compound, case, theory, result
first intermediate in the aqueous cleavage of the Si-H bond of Si(SiH3)(NH2)(OH)-H (a cluster model of silicon with nitrogen) by F⁻, "3 further explicit waters, etchant at 1 mol/L, associative path; at this point: adduct", ωB97M-V/SMD//B3LYP-D4, Si(central)–H(leaving) Wiberg index 0.86; q_IAO(central Si) 1.21 e; IAO charge q(H) of the leaving atom -0.22 e; WBI of the newly formed Si–F bond 0.37
second transition state in the aqueous cleavage of the Si-H bond of SiH2F-H by water, "3 further explicit waters, in pure water, associative path; at this point: 2 H transfers", ωB97M-V/SMD//B3LYP-D4, Si(central)–H(leaving) Wiberg index 0.89; q_IAO(central Si) 1.07 e; IAO charge q(H) of the leaving atom -0.22 e
the second transition state in the aqueous cleavage of the Si-H bond of Si(OSiH3)3-H (a cluster model of silicon's native oxide) by F⁻, "3 further explicit waters, etchant at 1 mol/L, associative path; at this point: Si-O forms, Si-H breaks and 2 H transfers", ωB97M-V/SMD//B3LYP-D4, Si(central)–H(leaving) Wiberg index 0.09; q_IAO(central Si) 1.95 e; IAO charge q(H) of the leaving atom -0.36 e
second transition state in the aqueous cleavage of the Si-H bond of SiHF2-H by HF, "3 further explicit waters, etchant at 1 mol/L, associative path; at this point: Si-H breaks and H transfer", ωB97M-V/SMD//B3LYP-D4, Si(central)–H(leaving) Wiberg index 0.33; q_IAO(central Si) 1.72 e; IAO charge q(H) of the leaving atom -0.23 e
the first transition state in the aqueous cleavage of the Si-H bond of Si(OSiH3)3-H (a cluster model of silicon's native oxide) by water (helped by H3PO4), "3 further explicit waters, etchant at 1 mol/L, associative path; at this point: Si-O forms", ωB97M-V/SMD//B3LYP-D4, Si(central)–H(leaving) Wiberg index 0.85; q_IAO(central Si) 1.62 e; IAO charge q(H) of the leaving atom -0.19 e; WBI of the forming Si–O bond 0.24
the intermediate in the aqueous cleavage of the Si-H bond of Si(OSiH3)(SiH3)(OH)-H (a cluster model of silicon with oxygen) by HF2⁻, "3 further explicit waters, etchant at 1 mol/L, associative path; at this point: adduct", ωB97M-V/SMD//B3LYP-D4, Si(central)–H(leaving) Wiberg index 0.84; q_IAO(central Si) 1.27 e; IAO charge q(H) of the leaving atom -0.22 e; WBI of the newly formed Si–F bond 0.41
first transition state in the aqueous cleavage of the Si-H bond of Si(OSiH3)3-H (a cluster model of silicon's native oxide) by F⁻ with NH4⁺, "3 further explicit waters, etchant at 1 mol/L, its parts already together, associative path; at this point: Si-F forms", ωB97M-V/SMD//B3LYP-D4, Si(central)–H(leaving) Wiberg index 0.83; q_IAO(central Si) 1.64 e; IAO charge q(H) of the leaving atom -0.21 e; WBI of the forming Si–F bond 0.18
first transition state in the aqueous cleavage of the Si-H bond of Si(OH)2F-H by water, "3 further explicit waters, in pure water, associative path; at this point: Si-O forms and 2 H transfers", ωB97M-V/SMD//B3LYP-D4, Si(central)–H(leaving) Wiberg index 0.82; q_IAO(central Si) 1.67 e; IAO charge q(H) of the leaving atom -0.25 e; WBI of the forming Si–O bond 0.51
intermediate in the aqueous cleavage of the Si-H bond of Si(SiH3)(SnH3)(OH)-H (a cluster model of SiGeSn) by HF, "3 further explicit waters, etchant at 1 mol/L, associative path; at this point: adduct", ωB97M-V/SMD//B3LYP-D4, Si(central)–H(leaving) Wiberg index 0.87; q_IAO(central Si) 0.98 e; IAO charge q(H) of the leaving atom -0.18 e; WBI of the newly formed Si–F bond 0.41
"the intermediate in the aqueous oxidation of the Si-H bond of Si(OH)-H on an edge of a ten-atom cage cut from silicon and capped with H, as on a (100) face (a cluster model of silicon) by H2O2", "3 further explicit waters, etchant at 1 mol/L, multistep oxidation; at this point: adduct", ωB97M-V/SMD//B3LYP-D4, Si(central)–H(leaving) Wiberg index 0.78; q_IAO(central Si) 0.80 e; IAO charge q(H) of the leaving atom -0.26 e
transition state in the aqueous oxidation of the Si-H bond of SiH(SiH3)2-H (a cluster model of silicon) by HOCl, "3 further explicit waters, etchant at 1 mol/L, one-step oxidation; at this point: Si-O forms, H-O forms, Si-H breaks, O-Cl breaks and 2 H transfers", ωB97M-V/SMD//B3LYP-D4, Si(central)–H(leaving) Wiberg index 0.60; q_IAO(central Si) 0.23 e; IAO charge q(H) of the leaving atom 0.03 e; WBI of the forming Si–O bond 0.12
intermediate in the aqueous cleavage of the Si-H bond of SiH(SiH3)2-H (a cluster model of silicon) by HF2⁻, "no further explicit waters, etchant at 1 mol/L, associative path; at this point: adduct", ωB97M-V/SMD//B3LYP-D4, Si(central)–H(leaving) Wiberg index 0.53; q_IAO(central Si) 0.56 e; IAO charge q(H) of the leaving atom -0.31 e; WBI of the newly formed Si–F bond 0.38
intermediate in the aqueous oxidation of the Si-H bond of SiH2F-H by peracetic acid, "3 further explicit waters, etchant at 1 mol/L, multistep oxidation; at this point: adduct", ωB97M-V/SMD//B3LYP-D4, Si(central)–H(leaving) Wiberg index 0.88; q_IAO(central Si) 1.07 e; IAO charge q(H) of the leaving atom -0.21 e; WBI of the newly formed Si–O bond 0.36
second transition state in the aqueous cleavage of the Si-H bond of Si(SiH3)3-H (a cluster model of silicon) by F⁻ with NH4⁺, "3 further explicit waters, etchant at 1 mol/L, its parts already together, associative path; at this point: Si-H breaks and H transfer", ωB97M-V/SMD//B3LYP-D4, Si(central)–H(leaving) Wiberg index 0.22; q_IAO(central Si) 0.42 e; IAO charge q(H) of the leaving atom -0.23 e
second transition state in the aqueous cleavage of the Si-H bond of Si(GeH3)(SiH3)2-H (a cluster model of SiGe) by F⁻, "3 further explicit waters, etchant at 1 mol/L, associative path; at this point: Si-H breaks and H transfer", ωB97M-V/SMD//B3LYP-D4, Si(central)–H(leaving) Wiberg index 0.12; q_IAO(central Si) 0.54 e; IAO charge q(H) of the leaving atom -0.22 e
intermediate in the aqueous cleavage of the Si-H bond of Si(SiH3)3-H (a cluster model of silicon) by H2F3⁻, "3 further explicit waters, etchant at 1 mol/L, associative path; at this point: adduct", ωB97M-V/SMD//B3LYP-D4, Si(central)–H(leaving) Wiberg index 0.91; q_IAO(central Si) 0.32 e; IAO charge q(H) of the leaving atom -0.14 e; WBI of the newly formed Si–F bond 0.24
the transition state in the aqueous oxidation of the Si-H bond of Si(SiH3)2F-H (a cluster model of silicon) by H2O2 with HF, "3 further explicit waters, etchant at 1 mol/L, its parts already together, one-step oxidation; at this point: Si-O forms, H-O forms, Si-H breaks, O-O breaks and 4 H transfers", ωB97M-V/SMD//B3LYP-D4, Si(central)–H(leaving) Wiberg index 0.65; q_IAO(central Si) 0.87 e; IAO charge q(H) of the leaving atom -0.09 e; WBI of the forming Si–O bond 0.51
first intermediate in the aqueous cleavage of the Si-H bond of Si(SiH3)(OH)2-H (a cluster model of silicon) by OH⁻, "3 further explicit waters, etchant at 1 mol/L, associative path; at this point: adduct", ωB97M-V/SMD//B3LYP-D4, Si(central)–H(leaving) Wiberg index 0.72; q_IAO(central Si) 1.28 e; IAO charge q(H) of the leaving atom -0.33 e
intermediate in the aqueous cleavage of the Si-H bond of Si(SiH3)2(OH)-H (a cluster model of silicon) by F⁻, "3 further explicit waters, etchant at 1 mol/L, associative path; at this point: adduct", ωB97M-V/SMD//B3LYP-D4, Si(central)–H(leaving) Wiberg index 0.90; q_IAO(central Si) 0.74 e; IAO charge q(H) of the leaving atom -0.17 e; WBI of the newly formed Si–F bond 0.31
third transition state in the aqueous oxidation of the Si-H bond of Si(GeH3)(SiH3)(OH)-H (a cluster model of SiGe) by peracetic acid, "3 further explicit waters, etchant at 1 mol/L, multistep oxidation; at this point: H-O forms, Si-H breaks, O-O breaks and 3 H transfers", ωB97M-V/SMD//B3LYP-D4, Si(central)–H(leaving) Wiberg index 0.59; q_IAO(central Si) 0.82 e; IAO charge q(H) of the leaving atom -0.16 e
aqueous-phase SiHF₂-H, before any attack on the bond shown by the dash, ωB97M-V/SMD//B3LYP-D4, Si(central)–H(leaving) Wiberg index 0.89; q_IAO(central Si) 1.54 e; IAO charge q(H) of the leaving atom -0.19 e; HOMO energy -12.052 eV; LUMO level (possibly a diffuse orbital) 1.120 eV
intermediate in the aqueous cleavage of the Si-H bond of Si(OH)3-H by HF2⁻, "3 further explicit waters, etchant at 1 mol/L, associative path; at this point: adduct", ωB97M-V/SMD//B3LYP-D4, Si(central)–H(leaving) Wiberg index 0.81; q_IAO(central Si) 1.68 e; IAO charge q(H) of the leaving atom -0.26 e; WBI of the newly formed Si–F bond 0.46
"the first transition state in the aqueous oxidation of the Si-H bond of Si(OH)-H on an edge of a ten-atom cage cut from silicon and capped with H, as on a (100) face (a cluster model of silicon) by peracetic acid", "3 further explicit waters, etchant at 1 mol/L, multistep oxidation; at this point: Si-O forms and 3 H transfers", ωB97M-V/SMD//B3LYP-D4, Si(central)–H(leaving) Wiberg index 0.78; q_IAO(central Si) 0.82 e; IAO charge q(H) of the leaving atom -0.27 e; WBI of the forming Si–O bond 0.35
transition state in the aqueous oxidation of the Si-H bond of SiH3-H by H2O2, "3 further explicit waters, etchant at 1 mol/L, one-step oxidation; at this point: Si-O forms, H-O forms, Si-H breaks and O-O breaks", ωB97M-V/SMD//B3LYP-D4, Si(central)–H(leaving) Wiberg index 0.69; q_IAO(central Si) 0.74 e; IAO charge q(H) of the leaving atom -0.14 e; WBI of the forming Si–O bond 0.41
second transition state in the aqueous cleavage of the Si-H bond of Si(GeH3)2(SiH3)-H (a cluster model of SiGe) by HF2⁻, "3 further explicit waters, etchant at 1 mol/L, associative path; at this point: Si-H breaks and H transfer", ωB97M-V/SMD//B3LYP-D4, Si(central)–H(leaving) Wiberg index 0.32; q_IAO(central Si) 0.49 e; IAO charge q(H) of the leaving atom -0.28 e
second intermediate in the aqueous cleavage of the Si-H bond of Si(OH)F2-H by HF2⁻, "3 further explicit waters, etchant at 1 mol/L, associative path; at this point: adduct", ωB97M-V/SMD//B3LYP-D4, Si(central)–H(leaving) Wiberg index 0.78; q_IAO(central Si) 1.72 e; IAO charge q(H) of the leaving atom -0.32 e
intermediate in the aqueous oxidation of the Si-H bond of Si(OSiH3)3-H (a cluster model of silicon's native oxide) by peracetic acid with HF, "3 further explicit waters, etchant at 1 mol/L, its parts already together, multistep oxidation; at this point: adduct", ωB97M-V/SMD//B3LYP-D4, Si(central)–H(leaving) Wiberg index 0.80; q_IAO(central Si) 1.61 e; IAO charge q(H) of the leaving atom -0.22 e
second transition state in the aqueous cleavage of the Si-H bond of Si(GeH3)(OH)2-H (a cluster model of SiGe) by OH⁻, "3 further explicit waters, etchant at 1 mol/L, associative path; at this point: Si-H breaks and H transfer", ωB97M-V/SMD//B3LYP-D4, Si(central)–H(leaving) Wiberg index 0.23; q_IAO(central Si) 1.49 e; IAO charge q(H) of the leaving atom -0.53 e
second transition state in the aqueous cleavage of the Si-H bond of Si(GeH3)3-H (a cluster model of SiGe) by water, "3 further explicit waters, in pure water, associative path; at this point: Si-H breaks and 2 H transfers", ωB97M-V/SMD//B3LYP-D4, Si(central)–H(leaving) Wiberg index 0.40; q_IAO(central Si) 0.60 e; IAO charge q(H) of the leaving atom -0.30 e
intermediate in the aqueous cleavage of the Si-H bond of Si(OH)3-H by water, "3 further explicit waters, in pure water, associative path; at this point: adduct", ωB97M-V/SMD//B3LYP-D4, Si(central)–H(leaving) Wiberg index 0.75; q_IAO(central Si) 1.63 e; IAO charge q(H) of the leaving atom -0.32 e
first transition state in the aqueous oxidation of the Si-H bond of Si(SiH3)3-H (a cluster model of silicon) by H2O2 with NH3, "3 further explicit waters, etchant at 1 mol/L, its parts already together, multistep oxidation; at this point: Si-O forms", ωB97M-V/SMD//B3LYP-D4, Si(central)–H(leaving) Wiberg index 0.81; q_IAO(central Si) 0.13 e; IAO charge q(H) of the leaving atom -0.23 e; WBI of the forming Si–O bond 0.19
third transition state in the aqueous cleavage of the Si-H bond of Si(GeH3)F2-H (a cluster model of SiGe) by F⁻, "3 further explicit waters, etchant at 1 mol/L, associative path; at this point: Si-F forms", ωB97M-V/SMD//B3LYP-D4, Si(central)–H(leaving) Wiberg index 0.84; q_IAO(central Si) 1.33 e; IAO charge q(H) of the leaving atom -0.24 e; WBI of the forming Si–F bond 0.14